| Compound | Symmetry | Case | Theory | Result |
|---|---|---|---|---|
| MgBe2Te3 | Cc | N on Te's site, site 4a at 0.36 0.4 0.1 | HSE06 hybrid DFT | transition level above valence band (0/-1) 0.09 eV; transition level below conduction band (0/-1) 2.67 eV |
| Al2Mo3O12 | Pbcn | N on O's site, site 8d at 0.02 0.18 0.42 | r²SCAN with HSE06 band edges | transition level above valence band (+3/+2) 0.24 eV; transition level below conduction band (+3/+2) 5.05 eV; transition level above valence band (0/-1) 2.46 eV; transition level below conduction band (0/-1) 2.82 eV |
| Li₈Ta₂O₉ | P-1, triclinic | oxygen self-interstitial | HSE06 hybrid DFT | transition level above valence band (+2/+1) 0.86 eV; transition level below conduction band (+2/+1) 4.70 eV; transition level above valence band (+1/0) 1.44 eV; transition level below conduction band (+1/0) 4.12 eV; transition level above valence band (0/-1) 1.77 eV; transition level below conduction band (0/-1) 3.79 eV |
| monoclinic HfO₂ | P2₁/c, monoclinic | niobium–lutetium defect pair (Nb_{Hf}–Lu_{Hf}) | PBE0 | transition level above valence band (+1/0) 0.66 eV; transition level above valence band (0/-1) 4.40 eV; transition level above valence band (-1/-2) 5.15 eV |